First-principles data

Calculations on LiCuAl (space group Pnma) (wavelength: 633, thickness: 10) with r²SCAN, for the best-conducting or the mean polarisation yield a lowest plasmon excitation energy (polarization-averaged or polarized along the best-conducting direction) of 14.59 eV.
Calculations on Ta$_{2}$SbS$_{4}$ (space group P-3m1) with r²SCAN+rVV10, for the best-conducting or the mean polarisation yield a lowest plasmon excitation energy (polarization-averaged or polarized along the best-conducting direction) of 21.09 eV.
Calculations on orthorhombic PtSi with r²SCAN, for the best-conducting or the mean polarisation yield a lowest plasmon excitation energy (polarization-averaged or polarized along the best-conducting direction) of 20.63 eV.
With r²SCAN, for the best-conducting or the mean polarisation, we obtain for Th2BaC6 (space group #12) a lowest plasmon excitation energy (polarization-averaged or polarized along the best-conducting direction) of 2.76 eV.
Calculations on NaPtB (space group Pbam) (wavelength: 413, thickness: 10) with r²SCAN, for the best-conducting or the mean polarisation yield a lowest plasmon excitation energy (polarization-averaged or polarized along the best-conducting direction) of 16.70 eV.
Calculations on Sr$_{2}$C$_{7}$P (space group P-1) (wavelength: 633, thickness: 10) with r²SCAN, for the best-conducting or the mean polarisation (remark: above a zero of ε1 at 1.75 eV that is too damped to count) yield a lowest plasmon excitation energy (polarization-averaged or polarized along the best-conducting direction) of 8.04 eV.
With r²SCAN+rVV10, for the best-conducting or the mean polarisation, we obtain for CaCuGa (space group Pnma) a lowest plasmon excitation energy (polarization-averaged or polarized along the best-conducting direction) of 12.70 eV.
Calculations on NiSi$_{2}$ (space group Fm-3m) with r²SCAN, for the best-conducting or the mean polarisation (remark: above a zero of ε1 at 1.45 eV that is too damped to count) yield a lowest plasmon excitation energy (polarization-averaged or polarized along the best-conducting direction) of 20.03 eV.
With r²SCAN+rVV10, for the best-conducting or the mean polarisation, we obtain for Y$_{2}$Tl$_{2}$C (space group P-3m1) (wavelength: 633, thickness: 10) a lowest plasmon excitation energy (polarization-averaged or polarized along the best-conducting direction) of 11.48 eV.
Calculations on CaMg2 (space group Fd-3m) with r²SCAN, for the best-conducting or the mean polarisation yield a lowest plasmon excitation energy (polarization-averaged or polarized along the best-conducting direction) of 10.06 eV.
Calculations on Ca$_{3}$PbSn$_{2}$ (space group P4/mmm) with r²SCAN, for the best-conducting or the mean polarisation (remark: above a zero of ε1 at 2.63 eV that is too damped to count) yield a lowest plasmon excitation energy (polarization-averaged or polarized along the best-conducting direction) of 12.01 eV.
Calculations on CaRu$_{2}$Ge$_{2}$ (space group I4/mmm) with r²SCAN, for the best-conducting or the mean polarisation (remark: above a zero of ε1 at 0.44 eV that is too damped to count) yield a lowest plasmon excitation energy (polarization-averaged or polarized along the best-conducting direction) of 18.91 eV.
With r²SCAN, for the best-conducting or the mean polarisation, we obtain for SrPtSb (space group P-6m2) (remark: above a zero of ε1 at 0.97 eV that is too damped to count) a lowest plasmon excitation energy (polarization-averaged or polarized along the best-conducting direction) of 3.32 eV.
With r²SCAN, for the best-conducting or the mean polarisation, we obtain for SrIr$_{2}$As$_{2}$ (space group I4/mmm) (wavelength: 633, thickness: 10) (remark: above a zero of ε1 at 2.20 eV that is too damped to count) a lowest plasmon excitation energy (polarization-averaged or polarized along the best-conducting direction) of 8.17 eV.
Calculations on Chevrel-phase YMo$_{6}$S$_{8}$ with r²SCAN, for the best-conducting or the mean polarisation (remark: above a zero of ε1 at 0.54 eV that is too damped to count) yield a lowest plasmon excitation energy (polarization-averaged or polarized along the best-conducting direction) of 21.58 eV.
With r²SCAN+rVV10, for the best-conducting or the mean polarisation, we obtain for SrCaPt$_{2}$P$_{2}$ (space group P-3m1) a lowest plasmon excitation energy (polarization-averaged or polarized along the best-conducting direction) of 15.65 eV.
With PBEsol, for the best-conducting or the mean polarisation, we obtain for Ba$_{3}$SrPd$_{2}$ (space group P-3m1) (wavelength: 633, thickness: 200) (remark: above a zero of ε1 at 1.00 eV that is too damped to count) a lowest plasmon excitation energy (polarization-averaged or polarized along the best-conducting direction) of 5.80 eV.
With r²SCAN, for the best-conducting or the mean polarisation, we obtain for LuSeS2 (space group Cmcm) a lowest plasmon excitation energy (polarization-averaged or polarized along the best-conducting direction) of 19.83 eV.
With r²SCAN, for the best-conducting or the mean polarisation, we obtain for Ni$_{3}$GaAl$_{3}$Si$_{2}$ (space group I-4m2) a lowest plasmon excitation energy (polarization-averaged or polarized along the best-conducting direction) of 2.12 eV.
Calculations on TaRu3C (space group Pm-3m) (wavelength: 633, thickness: 10) with PBEsol, for the best-conducting or the mean polarisation (remark: above a zero of ε1 at 0.76 eV that is too damped to count) yield a lowest plasmon excitation energy (polarization-averaged or polarized along the best-conducting direction) of 11.88 eV.
Calculations on Th5SbTe4 (space group I4/m) with r²SCAN, for the best-conducting or the mean polarisation (remark: above a zero of ε1 at 2.18 eV that is too damped to count) yield a lowest plasmon excitation energy (polarization-averaged or polarized along the best-conducting direction) of 11.84 eV.
With r²SCAN, for the best-conducting or the mean polarisation, we obtain for CaMgIn (space group P-62m) a lowest plasmon excitation energy (polarization-averaged or polarized along the best-conducting direction) of 11.09 eV.
Calculations on CaIn7Sn (space group Cm) with r²SCAN, for the best-conducting or the mean polarisation yield a lowest plasmon excitation energy (polarization-averaged or polarized along the best-conducting direction) of 11.57 eV.
Calculations on Li$_{2}$Mg$_{2}$In (space group I4/m) with r²SCAN, for the best-conducting or the mean polarisation (remark: above a zero of ε1 at 1.39 eV that is too damped to count) yield a lowest plasmon excitation energy (polarization-averaged or polarized along the best-conducting direction) of 11.20 eV.